First-principles data

Within HSE06-D3(BJ)//r2SCAN+rVV10, the reaction O-Sn(NMe2)3* + H2S → O-Sn(NMe2)2(SH)* + HNMe2 (co-reactant's ligand exchange; following O-H* + Sn(NMe2)4 → O-Sn(NMe2)3* + HNMe2; the grafted Sn is bonded to one O of the surface) on α-cristobalite SiO2(101) with 4.9 single silanols per nm² (1.63 nm² cell) is found to have a computed HOMO–LUMO gap of the thin slab before reaction (including surface states) of 4.55 eV, a highest occupied level of the slab relative to the vacuum level before the reaction of -5.78 eV, a slab ε_LUMO referenced to the vacuum level (before reaction) of -1.24 eV, a computed gap between the highest occupied and lowest unoccupied levels of the reacted thin slab (surface states included, any gaseous product removed) of 4.66 eV, a position of the slab's highest filled level on the vacuum scale following the reaction and release of any volatile product of -6.47 eV and an energy of the slab's lowest unoccupied state relative to the vacuum level after reaction and removal of any gas-phase product of -1.81 eV.

a shorted capacitor of polar (Pca21) Hf0.5Zr0.5O2 (111) between Ru(0001) electrodes (6 cation planes thick, ordered alloy, hcp Ru strained to fit the film, abrupt single-domain model, polarization counted from cubic fluorite, with Mg in place of all the outermost cations and 1 O removed for each outermost cation at its top interface, polarized toward the top interface) was studied in PBEsol with a finer k-mesh on r2SCAN+rVV10 geometries (remark: the same calculation in HSE06 missed its lab check), where its n-type Schottky barrier with polarisation pointing away from the interface equals 1.46 eV, its φ_Bn at the interface where P points from the film into the electrode equals 2.00 eV, its p-type SBH (polarization away from the interface) equals 2.47 eV and its p-type SBH (polarization into the interface) equals 1.94 eV.

Within RPBE ΔSCF on r2SCAN+rVV10 geometries, an N atom (in C3H9AlN; bonded to 3 C and Al) of reacted AlH3(NMe3) (split into C3H11AlN (on Ir and O) and H (on Ir)) on Ir(111)-(2×2) with 0.25 ML of O in fcc sites (surface concentration Γ = 0.98 nm⁻²) (remark: its lab check passed, but had no case like this; other products may be lower; the hole is probably overscreened in this small cell) is found to have a N 1s core-level binding energy relative to E_F (calibrated against one experimental peak) of 401.67 eV.

The 12 O atoms (those within 4 Å of the defect) at interstitial H (charge -1; as H on metal; nearest metals Zn at 1.6 Å, Zn at 1.7 Å, Zn at 2.8 Å, Zn at 3.1 Å and Zn at 3.2 Å) in amorphous oxide of In and Zn in the atomic ratio 1:3 was studied in DFT (r2SCAN) (remark: not checked against measurements; a learned potential made the glass; usually not the lowest form at this charge; includes a lasting rearrangement of the glass; without the cell's charged background, about 0.2 eV higher per unit of positive charge), where its site-averaged initial-state O 1s CLBE shift relative to the same sites without the defect equals -0.06 eV.

the pre-reaction complex of the gas-phase protolysis Ga(C2H5)(NH2)2 + NH3 → Ga(NH2)3 + C2H6 (calculated as a singlet) was studied in PW6B95-D3(BJ)//ωB97X-D3(BJ) (remark: not checked against measurements), where its H(298 K) − ΣH(free reactants, 298 K) equals -51.2 kJ/mol.

The reaction Ti-O + HCl → Ti-Cl + H-O of one molecule with one Ti-O bond in amorphous SrTiO3 (at one 1.83 Å bond picked as typical, with the attacked Ti bonded to 5 O, and the leaving O to 2 Ti and 2 Sr at angles of 90°, 94° and 129° to the bond) was studied in r2SCAN on r2SCAN+rVV10 geometries (remark: the same calculation in r2SCAN+rVV10 missed its lab check on reaction energies; a learned potential made the glass; other bonds change too; the search is unsure in glasses with a metal; the molecule falls apart with no barrier; the attacked bond doesn't fully break), where its ΔE_rxn (vs. free molecule + empty glass, negative = favourable) equals 0.56 eV.

Within HSE06 on r2SCAN geometries, an O atom (neighbours Ga at 1.87 Å (which has 4 O), Ga at 1.87 Å (4 O), Ga at 2.07 Å (3 O); 3.14 Å from the defect) at an O vacancy (charge 0; the missing O was bonded to 3 Ga; nearest metals Ga at 1.4 Å, Ga at 1.5 Å, Ga at 2.8 Å, Ga at 3.4 Å and Ga at 3.6 Å) in amorphous Ga-Zn oxide (Ga:Zn = 2:1) (remark: such values missed their lab check; a learned potential made the glass; includes a lasting rearrangement of the glass) is found to have a ¹⁷O quadrupolar coupling constant C_Q of 6.20 MHz and a quadrupolar asymmetry parameter η_Q of 0.41.

An Er-on-C substitution in Si₂CN₄ (Aea2) was studied in DFT (r2SCAN), where its N_unpaired (excluding 4f, q = +3) equals 0.0, its N_unpaired (excluding 4f, q = +2) equals 1, its N_unpaired (excluding 4f, q = +1) equals 0.0, its N_unpaired (excluding 4f, q = 0) equals 1, its N_unpaired (excluding 4f, q = -1) equals 0.0 and its N_unpaired (excluding 4f, q = -2) equals 1.

the ligand-exchange pathway from NbH2F3 + AlH3 to NbH3F2 + AlH2F in the gas phase was studied in transition-state theory with Eckart tunneling on ωB97M-V//ωB97X-D3(BJ) (remark: not checked against measurements; in ωB97M-V at 300 °C it's limited by collisions, so only an upper bound; overstated, as the saddle lies below the reactants), where its log₁₀[k_∞(100 °C)/(cm³ molec⁻¹ s⁻¹)] equals -9.4, its log₁₀[k_∞(200 °C)/(cm³ molec⁻¹ s⁻¹)] equals -9.3, its log₁₀[k_∞(300 °C)/(cm³ molec⁻¹ s⁻¹)] equals -9.3 and its log₁₀[k_∞(400 °C)/(cm³ molec⁻¹ s⁻¹)] equals -9.2.

Within r2SCAN ΔSCF on r2SCAN+rVV10 geometries, a C atom (in C9H21O3Ti; bonded to 3 H and C; one of 6 alike) of the adsorbed product of the step Si-H* + Ti(OiPr)4 → Si-Ti(OiPr)3* + iPrOH on hydrogen-passivated Si0.5Ge0.5(100)-2×1 surface (one H on each dimer atom) (surface concentration Γ = 0.82 nm⁻²) (remark: not checked against measurements; one random arrangement of the alloy; the product may have lower forms) is found to have a core-level C 1s binding-energy shift (relative to C bonded to 3 H and C in gaseous Ti(OiPr)4) of -0.30 eV, an initial-state part of the C 1s shift (relative to C bonded to 3 H and C in gaseous Ti(OiPr)4) of 0.77 eV and a final-state (screening) part of the C 1s shift (relative to C bonded to 3 H and C in gaseous Ti(OiPr)4) of -1.07 eV.

The recoil ejection of Br from the surface of aminated monoclinic HfO2(001), with 3.8 bridging NH2 and 3.8 bridging OH per nm², then modified (NH2 replaced by Br: 0.9 per nm²) (single recoil event of 5.912 eV, Br knocked outward at 0° to the surface normal, starting 0.19 Å below the highest atom, 1 Br-Hf bond to the substrate, 1.06 nm² supercell at 0 K) was studied in r2SCAN molecular dynamics, where its restoring force on the bromine atom at t = 14.8 fs equals 1.19 eV/Å, its restoring force on the bromine atom at t = 28.3 fs equals 1.16 eV/Å, its restoring force on the bromine atom at t = 43.3 fs equals 0.96 eV/Å, its restoring force on the bromine atom at t = 58.3 fs equals 0.86 eV/Å, its restoring force on the bromine atom at t = 76.3 fs equals 0.71 eV/Å and its restoring force on the bromine atom at t = 92.8 fs equals 0.62 eV/Å.

An F atom (bonded to Mo, and to Zn of the surface; one of 3 alike) of intact adsorbed MoF6 on clean wz-ZnO(10-10) surface (surface concentration Γ = 0.75 nm⁻²) was studied in HSE06 ΔSCF on r2SCAN+rVV10 geometries (remark: its lab check passed, but had no case like this; at best metastable, as a reacted form is lower; a bond of the surface opens), where its F 1s binding energy (referenced to the vacuum level of the adsorbate-free surface, calibrated to one measured line) equals 689.86 eV.

an ordinary Si-Si bond in the interfacial region of SiO2 on relaxed Si0.25Ge0.75(001) (0.7 Å into the Si0.25Ge0.75 from interface 2, at a site bonded to 2 Ge + 1 O + 1 Si) was studied in DFT (r2SCAN) (remark: one site in one model; shallow levels aren't counted), where its equilibrium defect charge state across the full band gap of Si0.25Ge0.75 equals 0.00 e.

single-layer In2S3 with an α-In2Se3-type structure (at -1% biaxial strain, in a form with sixfold metals and the middle anion off-centre, on the polar form's lattice) was studied in DFT (PBEsol) (remark: not checked against measurements), where its energy relative to the polar form equals -56.02 meV per 5-atom cell.

the second transition state in the aqueous cleavage of the Si-N bond of Si(NH2)2(OH)-N(SiH3)2 (a cluster model of silicon nitride) by HO2⁻ (keeping its O-O bond) (3 further explicit waters, etchant at 1 mol/L, associative path; at this point: H transfer) was studied in B3LYP-D4/C-PCM, where its d(Si–N) for the bond to the leaving group equals 1.995 Å and its modulus of the imaginary frequency ω_i equals 680 cm⁻¹.

Within RPBE on r2SCAN+rVV10 geometries, a wurtzite Al0.67Sc0.33N(0001) capacitor with short-circuited Au(001) electrodes (MFM stack with abrupt interfaces, single-domain FE of 8 cation layers, lower-fraction cation in ordered zigzag chains, FCC gold strained to the FE lattice) (remark: the same calculation in r2SCAN+rVV10 missed its lab check; includes any change in the interface's bonding) is found to have a ferroelectric modulation of the electron barrier height (polarisation away from minus towards the electrode) of 0.59 eV.

Within binary-encounter-Bethe (BEB) theory on G0W0 levels//ωB97X-D3(BJ), gaseous Mo(CO)4(NH3) (name: amminetetracarbonylmolybdenum) (remark: not checked against measurements) is found to have a total electron impact ionisation cross-section at 50 eV of 20.9 Å², a total electron impact ionisation cross-section at 70 eV of 22.5 Å², a total electron impact ionisation cross-section at 100 eV of 22.4 Å², a total electron impact ionisation cross-section at 200 eV of 18.5 Å², a total electron impact ionisation cross-section at 500 eV of 11.2 Å² and a total electron impact ionisation cross-section at 1000 eV of 6.90 Å².

An O atom (bonded to 2 Ga and 1 Zn; 3.85 Å from the defect) at two interstitial H from a split H2 (charge 0; as one H on metal and a hydroxyl; the metals nearest to either H are Ga at 1.6 Å, Ga at 2.4 Å, Ga at 2.5 Å, Zn at 2.8 Å and Ga at 3.0 Å) in amorphous oxide of Ga and Zn in the atomic ratio 5:1 was studied in LAK on r2SCAN geometries (remark: such values missed their lab check; a learned potential made the glass), where its ¹⁷O quadrupolar coupling constant C_Q equals 5.17 MHz.

barium-doped tetragonal HfO2 (space group P42/nmc) with Ba on 6.25% of its cation sites and compensating vacancies on 3.12% of its O sites (lattice-matched to the polar phase's (111) plane under 0% biaxial strain, own minimum-energy orientation, cation disorder from a single Hf30Ba2O62 SQS) was studied in r2SCAN+rVV10 (remark: the tetragonal cell is distorted, and is tetragonal only on average), where its average Bader charge per Ba atom equals 1.55 e, its average Bader charge per Hf atom equals 2.73 e and its average Bader charge per O atom equals -1.37 e.

Within HISS, V_N near the SiO2/GaN(1-100) interface (0.5 Å from interface 1 on the GaN side) (remark: one site in one model; a metastable level in HSE06; includes a wider rearrangement of the stack; the same calculation in HSE06 missed its lab check) is found to have a +2/+1 CTL relative to the GaN VBM of 1.69 eV.

amorphous indium silicon zinc oxide (In:Si:Zn = 3:1:2 in atomic ratio) with interstitial hydrogen (simulation cell of 145 atoms, sample ID 5) was studied in HISS + transition-state theory with r2SCAN prefactors (remark: a learned potential made the glass; the activation energy is too high, to judge by measurements on In-Ga-Zn oxides), where its log10 diffusion coefficient (cm²/s) of the defect with charge +1 at T = 100 °C equals -17.7, its log10 diffusion coefficient (cm²/s) of the defect with charge +1 at T = 200 °C equals -14.2, its log10 diffusion coefficient (cm²/s) of the defect with charge +1 at T = 300 °C equals -11.9 and its log10 diffusion coefficient (cm²/s) of the defect with charge +1 at T = 400 °C equals -10.3.

Within DFT (r2SCAN), hafnium-doped GaAs (F-43m) with a dopant concentration of 3.4×10²⁰ atoms/cm³ (1.56% of the gallium replaced) (periodic neutral impurities, r2SCAN lattice of the undoped host, spin-orbit coupling neglected) (remark: not checked against measurements; dopant states pin the Fermi level, so the carrier count is an estimate) is found to have a total moment μ_tot per dopant of 0.87 Bohr magnetons, a μ(Hf) of 0.38 Bohr magnetons and a contribution of Hf's neighbours to the magnetic moment of -0.03 Bohr magnetons.

Within hybrid DFT (HSE06), Ru on Al's site in Al8SbAs7 (F-43m) (an ordered alloy, on the 16e site with 3 As + 1 Sb neighbours at a mean 2.49 Å) is found to have an emission linewidth at room temperature for electron capture by the +1 charge state of 0.25 eV.

Cu_{Ge} in tetragonal germanium oxide (spin-3/2 center with charge 0, near-Cs symmetry) was studied in PBEsol on HSE06 geometries (remark: not a gapped ground state in this method), where its spin population summed over all Cu atoms equals 0.98 electrons, its spin population summed over all Ge atoms equals -0.01 electrons and its spin population summed over all O atoms equals 2.03 electrons.

Within r2SCAN on HSE06 geometries, a nearest-neighbor C_{O}–F_{O} pair in bixbyite indium sesquioxide (Ia-3) (charge 0, spin 1/2, about C1 symmetry, nucleus: O with 4 In at 2.13 to 2.22 Å, 3.42 Å from the atom with the most spin) (remark: this charge is never the stable one) is found to have a ¹⁷O quadrupolar coupling constant C_Q of 1.34 MHz and a net spin within the atom's Voronoi cell of 0.032 electrons.

H-containing B_C complex near the SiO2/4H-SiC(11-20) interface (depth 2.2 Å in 4H-SiC, interface 1) was studied in hybrid DFT (HSE06) (remark: one site in one model; a metastable level; the passivant doesn't stay bonded at the defect; includes a wider rearrangement of the stack; its depth differs with its charge; this method missed its lab check), where its thermodynamic charge-state transition energy (+2/+1) measured from the valence band top of 4H-SiC equals 0.34 eV.

Within optB88-vdW on rescaled r2SCAN+rVV10 geometries, decohesion between adjacent (10-10) planes in tin(IV) sulfide (SnS2) (P-3m1) (1T polytype, cleaved between atomic planes 1.06 Å apart, S-terminated on both sides) (remark: not checked against measurements) is found to have a relaxed work of separation W_sep in the 1×1 surface cell (both surfaces combined) of 1.069 J m⁻², an unrelaxed work of separation (both surfaces combined) of 1.549 J m⁻² and a maximum of the rigid traction-separation curve, estimated at the opening of the r2SCAN+rVV10 maximum of 10.4 GPa.

a rearranged form of fluorinated hexagonal La2O3(0001), with F, after adsorbing 3.3 HF per nm² (1.20 nm² surface cell) was studied in r2SCAN+rVV10 (remark: a rebuilt layer, which a real surface needn't reach; from a provisional projection), where its ⟨ICOHP⟩ of H–O bonds, added H bound to 1 O equals -9.39 eV and its ICOBI_avg (H–O) for added H with 1 H–O bonds equals 0.81.

Within r2SCAN+rVV10, the reaction Se-Se + H2S → Se-SH + H-Se of one molecule with one Se-Se bond in a-GeSe2 (at one 2.36 Å bond picked as typical, with the attacked Se bonded to 1 Se and 1 Ge, and the leaving Se to 1 Ge and 1 Se at an angle of 98° to the bond, at the transition state) (remark: a learned potential made the glass; other bonds change too; the highest of 2 saddles) is found to have a wavenumber of the imaginary mode with the remaining glass immobilised of 25 cm⁻¹, a distance of the leaving Se from the Se under attack of 3.06 Å, a distance of the molecule's sulfur atom from the attacked selenium atom of 2.18 Å, a separation between the incoming molecule's S and the transferred H of 3.32 Å and a distance between the leaving Se and the transferred H of 1.48 Å.

A surface O atom (bonded to 2 Ga, and to Hf of the adsorbate; 0.1 Å below the adsorbate-free surface's top heavy atom; one of 2 alike) beside intact adsorbed HfCp(NMe2)3 on bare β-Ga2O3(010) (coverage 0.73 per nm²) was studied in r2SCAN ΔSCF on r2SCAN+rVV10 geometries (remark: its lab check passed, but had no case like this; the surface is metastable, as it has a lower form; partly dissociated, with a bond stretched by over 18%; a bond of the surface opens), where its O 1s binding energy (referenced to the vacuum level of the adsorbate-free surface, calibrated to one measured line) equals 536.43 eV, its O 1s binding energy shift relative to the substrate peak equals 0.09 eV, its O 1s core-level shift excluding final-state screening, relative to the same line of the substrate equals 0.28 eV and its final-state contribution to the O 1s core-level shift relative to the substrate peak equals -0.19 eV.

Within RPBE//rev-vdW-DF2, Co(EtCp)2 adsorbed on Si-terminated CoSi2(111) precovered with 16.1 Si per nm² (surface cell area 1.49 nm²) (remark: the same calculation in rev-vdW-DF2 missed its lab check on clean surfaces) is found to have a ΔE_ads (negative for stable adsorption) of -0.39 eV.

Within r2SCAN+rVV10 with HSE06 band edges, Pt_{Zn} in zincblende zinc telluride (dopant-favourable growth limit, (Δμ_Pt, Δμ_Zn) = (-0.55, -0.7) eV with respect to the elements) (remark: the defect may not keep this charge in a larger cell; not checked against measurements) is found to have an E_f(q = +3, E_F = E_VBM) of 2.68 eV.